Simulation summary

Q: What does rev-vdW-DF2 give for CH3CCH on the Si-terminated C49-TiSi2(021) surface (a < c < b)?
A: The d(C_ads–Si_surf), shortest is 1.87 angstrom, the d(C_ads–Ti_surf), shortest is 2.47 angstrom, the intra-adsorbate C–H bond length is 1.10 angstrom and the length of the longest C-C bond within the adsorbed species is 1.51 angstrom.